Simulation summary

Sn<sub>3</sub>SeS<sub>5</sub> (R3, #146), ε_[11-20] = -0.75%, uniaxial by GW (G₀W₀@r²SCAN) → theoretical smallest direct gap 2.429 eV